First-principles data

## Cu2Al5 in No. 2, (010) face, 5.7 Å film
LDA results
workfunction: 4.3 eV

## TiAlN2 in No. 156, (11-20) face, 9.5 Å film
PBEsol results
workfunction: 3.2 eV

## TiSSe in No. 186, nanosheet, 5 layers
LDA results
remark: doubtful
workfunction: 5.7 eV

## HfZrNbN3 in No. 107, (110) face, 6.7 Å film
r2SCAN results
workfunction: 2.3 eV

## monoclinic silver telluride, (001) face, 11.4 Å film
PBEsol results
workfunction: 4.2 eV

## In2CO in R3m, (11-20) surface, 9.2 Å film
PBE results
remark: doubtful
workfunction: 4.6 eV

## cobalt distannide in No. 140, (101) face, 4.1 Å film
r²SCAN+rVV10 results
workfunction: 4.5 eV

## CaPd2As2, (100)-oriented film, about 9 Å thick (on the ordered crystal's own axes), with P for the outermost As
r2SCAN results
workfunction: 4.0 eV

## TaNb2C3 in No. 71, (001) face, 4.8 Å film
PBE results
workfunction: 3.9 eV

## B2 TiFe, (110) face, 4.1 Å film
r2SCAN results
workfunction: 4.3 eV

## ordered ZrSeTe0.5S0.5, nanosheet
PBEsol results
remark: doubtful
workfunction: 5.1 eV

## SnSeTe in No. 156, nanosheet, 2 layers
LDA results
remark: doubtful
workfunction: 5.2 eV

## HfNbN2 in No. 59, (001) face, 10.5 Å film
PBEsol results
workfunction: 3.7 eV

## FeB4 in Pnnm, (010) surface, 7.9 Å film
PBEsol results
remark: doubtful
workfunction: 5.8 eV

## RuIr2Si6 in No. 139, (100) face, 5.9 Å film
PBEsol results
workfunction: 4.8 eV

## MgCuAl2 in Cmcm, (001) surface, 3.6 Å film
LDA results
workfunction: 4.0 eV

## MnP-type nickel germanide, (100) face, 10.6 Å film
PBEsol results
workfunction: 4.7 eV

## Mn2CuSn in No. 40, (100) face, 6.4 Å film
LDA results
workfunction: 4.6 eV

## zirconia, (100)-oriented film, about 7 Å thick, with Se for the outermost O
rev-vdW-DF2 results
remark: doubtful
workfunction: 4.3 eV

## ordered Ta0.5Nb0.5 in No. 221, (110) face, 13.9 Å film
LDA results
workfunction: 4.9 eV

## cupric oxide in No. 131, (101) face, 10.1 Å film
PBEsol results
workfunction: 5.5 eV
experiment: CuO (C2/c): work function = 5.34 eV (photoelectric threshold of semiconductor, surface possibly not fully clean)

## nickel gallium sulfide, Sn_Ga in a sheet, 1 in 8
PBE results
remark: not the ground state
workfunction: 4.3 eV

## AgIn in No. 156, (11-20) face, 6.5 Å film
PBE results
workfunction: 4.1 eV

## SrLaGe4 in No. 191, (11-20) face, 4.4 Å film
LDA results
workfunction: 3.9 eV